DFT results

non-crystalline In–Ga–Zn oxide with [In]:[Ga]:[Zn] = 1:1:4, In atom (bonded to 5 O; 3.67 Å from the defect) at interstitial H (charge -1; as H on metal; nearest metals Zn at 1.7 Å, In at 1.8 Å, Zn at 2.6 Å, Ga at 3.2 Å and Zn at 3.2 Å) by LAK on r²SCAN geometries (remark: such values missed their lab check, which had only other elements; a learned potential made the glass; usually not the lowest form at this charge) => indium-115 quadrupolar coupling C_Q -273 MHz
monoclinic HfO2 (P2_1/c), substitutional iridium impurity at the hafnium site, total magnetic moment 0 μB for q = +1 and 1 μB for q = 0 by hybrid DFT (HSE06) (remark: the spin is unsure; a lower electronic state was found; such values missed their lab check) => Franck–Condon energy EFC in final charge state +1, from the ground-state geometry of initial charge state 0 1.37 eV, Huang–Rhys factor on the q = +1 potential energy surface, starting from the q = 0 structure 33, effective vibrational energy ħΩ of the charge +1 state along the +1/0 configuration coordinate 37 meV, Franck–Condon energy EFC in final charge state 0, from the ground-state geometry of initial charge state +1 1.46 eV, Huang–Rhys factor on the q = 0 potential energy surface, starting from the q = +1 structure 56, effective vibrational energy ħΩ of the charge 0 state along the +1/0 configuration coordinate 22 meV
reaction Ir(EtCp)(cod)* + O* → Ir(cyclo[CCH2CH2CHCHCH2CH2CH])(EtCp)* + OH* on Ir(111), cod: 1,5-cyclooctadiene by RPBE//rev-vdW-DF2 (remark: this method puts whole depositions too far uphill) => ΔrE for separately adsorbed species -0.70 eV
kingstonite (Rh3S4), after r2SCAN structural relaxation, unit cell with c < a < b by DFT (PBEsol) => product of bulk resistivity and electron mean free path ρ0λ (constant λ, conductivity averaged over directions) 61.6 ×10⁻¹⁶ Ω m²
Si(100)-(2×1):H with one H per dimer atom versus amorphous SiO2 with 4.1 OH nm⁻², initial uptake of (cyclopentadienyl)trimethoxohafnium with no inhibitor, precursor supplied at 10 Pa by transition-state theory on optB88-vdW//r²SCAN+rVV10 (no better than guessing on published processes) (remark: r2SCAN+rVV10 missed its lab check on sticking probabilities; first steps on ideal surfaces, not a film's selectivity; one patch of a glass that a learned potential made; the limits are for a further step that takes 1 s or no time; the slab has a lower form; this approach missed its lab check on selectivity) => lower limit of the log10 uptake rate ratio (H-terminated Si/SiO2) at 150 °C -15.2, lower limit of the log10 uptake rate ratio (H-terminated Si/SiO2) at 250 °C -13.8, lower limit of the log10 uptake rate ratio (H-terminated Si/SiO2) at 350 °C -12.8, upper limit at 150 °C of log10(uptake rate on H-terminated Si / uptake rate on SiO2) -8.5, upper limit at 250 °C of log10(uptake rate on H-terminated Si / uptake rate on SiO2) -8.4, upper limit at 350 °C of log10(uptake rate on H-terminated Si / uptake rate on SiO2) -8.3
Al0.75Sc0.25N:La (4.17 cat%), layered hexagonal structure with the layers fixed flat, zero stress, one Al34Sc12La2N48 special quasirandom structure (SQS) by DFT (PBEsol) (remark: not checked against measurements) => energy relative to the wurtzite-type (B4) structure 129.7 meV per formula unit
4H-SiC (space group P6₃mc) in which Al replaces 6.25% of the Si atoms (3.0×10²¹ cm⁻³), neutral impurity under periodic boundary conditions, hexagonal-layer site surrounded by 4 C, site-symmetry group 3m, cell held at the undoped r2SCAN lattice, without spin-orbit coupling by LAK on r²SCAN geometries (remark: not checked against measurements; another form is close in energy, and other methods may prefer it) => impurity potential seen by holes 0.60 eV from EV at a crystal momentum transfer of 1.18 Å⁻¹ (rms matrix element × V_cell) 70 eV Å³
anion-substituted WZ Al0.75Sc0.25N ([P] = 4.17% of anions), zero stress, one Al36Sc12P2N46 special quasirandom structure (SQS) by DFT (r2SCAN) => basal-plane static dielectric constant at fixed strain 9.62, εzz (static, z ∥ c) at constant strain 12.50